RPBE//rev-vdW-DF2 predicts that SiHCl3* → SiCl3* + H* on Co/Si-terminated CoSi(100) with 3.4 preadsorbed CH2CHCH2 per nm² (periodic surface cell of 1.17 square nanometres) (remark: the layer rearranges into a higher form than its reference, and a lower one may exist) has a transition-state energy relative to the gas-phase reactant of 1.21 eV.

RPBE//rev-vdW-DF2 gives the reaction Ir(MeCp)(cod)* → Ir(cyclo[C(CH2)CHCHCHCH])(cod)* + H* on Ir(111) precovered with 5.6 NH per nm² (1.61 nm² cell, cod: 1,5-cyclooctadiene) (remark: the layer has a lower arrangement that the search missed; the barrier may be too high, as the path starts above the reactants' lowest state; the search may have missed a lower arrangement of the layer; any barrier to entering the layer is left out) a transition-state energy relative to the gas-phase reactant of 1.76 eV.

optB88-vdW//rev-vdW-DF2 predicts that HCOOH(ads) → COOH(ads) + H(ads) on Ru(10-15) with 1.2 nm⁻² of preadsorbed 2,4-dimethylpentadienyl (1.69 nm² cell, dmpd: 2,4-dimethylpentadienyl) (remark: the same calculation in rev-vdW-DF2 missed its lab check on clean surfaces' barriers; any barrier to entering the layer is left out) has a transition-state energy relative to the gas-phase reactant of -0.93 eV.

r²SCAN+rVV10//rev-vdW-DF2 gives the elementary step HI_ad → H_ad + I_ad on the Rh(111) surface in the presence of 3.0 coadsorbed CH2CHCH2 per nm² (periodic surface cell of 1.01 square nanometres) (remark: the same calculation in rev-vdW-DF2 missed its lab check on clean surfaces' barriers; any barrier to entering the layer is left out; the saddle is mainly another motion than the bond's breaking; the slab's lower magnetic state isn't used) a transition-state energy relative to the gas-phase reactant of -0.64 eV.

RPBE//rev-vdW-DF2 gives the reaction Al(N(CH3)2)3* → Al(N(CH3)2)2* + N(CH3)2* on Al-terminated θ-CuAl2(001) precovered with 8.2 Cl per nm² (periodic surface cell of 1.83 square nanometres) (remark: the surface itself rearranges; the layer rearranges into a higher form than its reference, and a lower one may exist; getting through the layer probably has a higher barrier; only an estimate, as no saddle converged) a transition-state energy relative to the gas-phase reactant of 3.54 eV.

RPBE//rev-vdW-DF2 gives the reaction MoH2(EtCp)2* → MoH2(EtCp)* + (EtCp)* on Mo(110) precovered with 1.7 (EtCp) per nm² (periodic surface cell of 1.75 square nanometres) (remark: only an estimate, as no saddle converged) a transition-state energy relative to the gas-phase reactant of 0.35 eV and a transition-state destabilisation relative to the clean surface, both energies referenced to the gas (positive = less stable) of 2.10 eV.

r²SCAN+rVV10//rev-vdW-DF2 predicts that the reaction Ta(CH3)3Cl2* → Ta(CH2)(CH3)2Cl2* + H* on Si-terminated TaSi2(10-12) precovered with 6.5 I per nm² (1.53 nm² cell) (remark: the same calculation in rev-vdW-DF2 missed its lab check on clean surfaces' barriers; the surface itself rearranges; the layer rearranges into a higher form than its reference, and a lower one may exist; the search may have missed a lower arrangement of the layer) has a transition-state energy relative to the gas-phase reactant of 1.89 eV.

optB88-vdW//rev-vdW-DF2 predicts that the reaction RuH2(PF3)4* → RuH(PF3)4* + H* on Al-terminated RuAl(100) precovered with 13.6 H per nm² (1.61 nm² cell) (remark: the same calculation in rev-vdW-DF2 missed its lab check on clean surfaces' barriers; any barrier to entering the layer is left out; only an estimate, as no saddle converged) has a transition-state energy relative to the gas-phase reactant of -1.78 eV.

rev-vdW-DF2 predicts that the reaction Ni(tmeda)Cl2* → NiCl2* + tmeda* on Ni/Si-terminated NiSi(111) precovered with 7.8 Ni per nm² (1.54 nm² cell, tmeda: tetramethylethylenediamine) (remark: this method missed its lab check on clean surfaces' barriers; the path may rise further; only an estimate, as no saddle converged) has a transition-state energy relative to the gas-phase reactant of -2.39 eV.

RPBE//rev-vdW-DF2 predicts that Cl elimination from adsorbed IrCl3 to adsorbed IrCl2 on Si-terminated IrSi(011) (lattice axes b < a < c) carrying 19.1 Ir/nm² (periodic surface cell of 1.57 square nanometres) (remark: the surface itself rearranges) has a transition-state energy relative to the gas-phase reactant of -4.41 eV.

r²SCAN+rVV10//rev-vdW-DF2 predicts that the dissociation of adsorbed SiH3N(CH3)2 into adsorbed N(CH3)2 and SiH3 on Si-terminated CoSi2(111) with 5.4 preadsorbed Co atoms per nm² (periodic surface cell of 1.12 square nanometres) (remark: the same calculation in rev-vdW-DF2 missed its lab check on clean surfaces' barriers; may include the slab's own magnetism) has a transition-state energy relative to the gas-phase reactant of -1.57 eV.

rev-vdW-DF2 gives the decomposition of adsorbed SiH3CH3 to adsorbed SiH2CH3 and adsorbed H on silicon-terminated tetragonal MoSi2(112) with 16.9 extra silicon atoms preadsorbed per square nanometer (periodic surface cell of 1.24 square nanometres) (remark: this method missed its lab check on clean surfaces' barriers; the layer has a lower arrangement that the search missed; the surface itself rearranges; counts from the reactant's rearranged layer) a transition-state energy relative to the gas-phase reactant of -0.03 eV and a transition-state destabilisation relative to the clean surface, both energies referenced to the gas (positive = less stable) of -0.08 eV.

optB88-vdW//rev-vdW-DF2 predicts that the reaction Si2H6* → 2 SiH3* on Si-terminated tetragonal WSi2(112) precovered with 18.5 W per nm² (periodic surface cell of 1.24 square nanometres) (remark: the same calculation in rev-vdW-DF2 missed its lab check on clean surfaces' barriers; the layer is metastable; only an estimate, as no saddle converged; a reactant or product has no intact minimum) has a transition-state energy relative to the gas-phase reactant of -3.87 eV and a transition-state destabilisation relative to the clean surface, both energies referenced to the gas (positive = less stable) of -4.06 eV.

optB88-vdW//rev-vdW-DF2 predicts that H transfer to the surface (NH3* → NH2* + H*) on the Si-terminated NbSi2(10-12) slab with a preadsorbed N layer of 5.9 atoms nm⁻² (periodic surface cell of 1.53 square nanometres) (remark: the same calculation in rev-vdW-DF2 missed its lab check on clean surfaces' barriers; the layer has a lower arrangement that the search missed; the surface itself rearranges; counts from the reactant's rearranged layer; the top may be too high, as its layer is in a higher form than the reactant's; any barrier to entering the layer is left out) has a transition-state energy relative to the gas-phase reactant of 0.09 eV.

RPBE//rev-vdW-DF2 gives the reaction Ti(N(CH3)2)2Cl2* → Ti(N(CH3)2)2Cl* + Cl* on Al-terminated Al3Ti(110) precovered with 17.1 Al per nm² (periodic surface cell of 1.4 square nanometres) a transition-state energy relative to the gas-phase reactant of 0.84 eV and a transition-state destabilisation relative to the clean surface, both energies referenced to the gas (positive = less stable) of 0.61 eV.

rev-vdW-DF2 predicts that Al(CH3)2Cl* → Al(CH3)2* + Cl* on Al/Ni-terminated NiAl(110) with 7.5 preadsorbed CH3 per nm² (periodic surface cell of 0.94 square nanometres) (remark: this method missed its lab check on clean surfaces' barriers; the layer has a lower arrangement that the search missed; the barrier may be far too high, as the path may not begin at the reactant's lowest pose; the layer rearranges into a higher form than its reference, and a lower one may exist; any barrier to entering the layer is left out) has a transition-state energy relative to the gas-phase reactant of 0.24 eV.

RPBE//rev-vdW-DF2 gives RhF6* scission to RhF5* + F* on Si-terminated RhSi (011) (MnP structure type, axis convention b < a < c) precovered by 7.6 I nm⁻² (periodic surface cell of 1.58 square nanometres) (remark: the layer rearranges into a higher form than its reference, and a lower one may exist; any barrier to entering the layer is left out) a transition-state energy relative to the gas-phase reactant of -2.37 eV.

optB88-vdW//rev-vdW-DF2 predicts that dissociation of adsorbed Si3H8 into adsorbed SiH3SiH2 and SiH3 on the Si-terminated (111) surface of C54 TiSi2 carrying 10.3 CH3 per nm² (periodic surface cell of 1.36 square nanometres) (remark: the same calculation in rev-vdW-DF2 missed its lab check on clean surfaces' barriers; the layer has a lower arrangement that the search missed; the surface itself rearranges; may include a further rebuilding of the surface; only an estimate, as no saddle converged) has a transition-state energy relative to the gas-phase reactant of 2.40 eV.